Computed values

Calculations on H2 adsorbed on a full inhibitor layer of butylphosphonic acid (bound by BuPO3H2 + OH* → PC4H10O3* + H2O; 3.4 per nm²) on amorphous SiO2 with 4.1×10¹⁴ OH/cm² (supercell area 1.45 nm², p_gas = 10 Pa) with transition-state theory on optB88-vdW//r2SCAN+rVV10 (remark: r2SCAN+rVV10 missed its lab check on layers' densities and losses; one patch of a glass that a learned potential made; the slab has a lower form) yield a log10 θ_eq of the intact molecule at 250 °C, neglecting reactions of -7.2.

With transition-state theory on rev-vdW-DF2//r2SCAN+rVV10, we obtain for H2O adsorbed on a full inhibitor layer of HCOOH (bound by HCOOH + NH2* → CHO2* + NH3; 4.3 per nm²) on amorphous Si3N4 with 4.3×10¹⁴ cm⁻² NH2 and 4.3×10¹⁴ cm⁻² NH (supercell area 1.16 nm², p_gas = 10 Pa) (remark: r2SCAN+rVV10 missed its lab check on layers' densities and losses; one patch of a glass that a learned potential made; the slab has a lower form) a log10 θ_eq of the intact molecule at 250 °C, neglecting reactions of -7.6.

Calculations on Mo(CO)6 adsorbed on a full inhibitor layer of (dimethylamino)dimethyl(octyl)silane (bound by SiMe2(nOct)(NMe2) + H* → SiC10H23* + C2H7N; 2.7 per nm²), less one molecule per cell, on amorphous Al2O3 with 7.2 OH per nm² (1.11 nm² cell, gas at 10 Pa) with transition-state theory on HSE06-D3(BJ)//r2SCAN+rVV10 (remark: not checked against measurements; one patch of a glass that a learned potential made; the slab has a lower form; with estimated vibrations) yield a log10 θ_eq of the intact molecule at 250 °C, neglecting reactions of -7.3.

With transition-state theory on rev-vdW-DF2//r2SCAN+rVV10, we obtain for HfCl4 adsorbed on ruthenium (0001) surface with an ordered (2×2) oxygen adlayer in hcp hollows at 1/4 monolayer coverage (supercell area 1.01 nm², p_gas = 10 Pa) (remark: not checked against measurements) a log10 θ_eq of the intact molecule at 250 °C, neglecting reactions of 0.0.

With transition-state theory on r2SCAN+rVV10, we obtain for tricarbonyl(2,3-dimethylbutadiene)ruthenium adsorbed on a full inhibitor layer of acetic acid (bound by AcOH → C2H3O2* + ½ H2; 6.7 per nm²) on Cu (111), bare (supercell area 1.48 nm², p_gas = 10 Pa) (remark: not checked against measurements; with estimated vibrations) a log10 θ_eq of the intact molecule at 250 °C, neglecting reactions of -11.2.

Calculations on tetrakis(dimethylamido)hafnium adsorbed on a full inhibitor layer of CF3COOH (bound by CF3COOH + OH* → C2O2F3* + H2O; 4.2 per nm²), less one molecule per cell, on amorphous HfO2 with 6.7×10¹⁴ OH/cm² (supercell area 1.19 nm², p_gas = 10 Pa) with transition-state theory on r2SCAN+rVV10 (remark: not checked against measurements; one patch of a glass that a learned potential made; with estimated vibrations) yield a log10 θ_eq of the intact molecule at 250 °C, neglecting reactions of -6.9.

With transition-state theory on optB88-vdW//r2SCAN+rVV10, we obtain for bis(ethylcyclopentadienyl)ruthenium adsorbed on a full inhibitor layer of CF3COOH (bound by CF3COOH → C2O2F3* + ½ H2; 5.6 per nm²) on clean TiN(100) surface (supercell area 1.78 nm², p_gas = 10 Pa) (remark: not checked against measurements; with estimated vibrations) a log10 θ_eq of the intact molecule at 250 °C, neglecting reactions of -5.3.

Calculations on MoO2Cl2 adsorbed on a full inhibitor layer of (dimethylamino)trimethylsilane (bound by SiMe3(NMe2) → SiC5H14N* + ½ H2; 2.0 per nm²), less one molecule per cell, on Mo (110), bare (supercell area 1.54 nm², p_gas = 10 Pa) with transition-state theory on r2SCAN+rVV10 (remark: not checked against measurements; with estimated vibrations) yield a log10 θ_eq of the intact molecule at 400 °C, neglecting reactions of 0.0.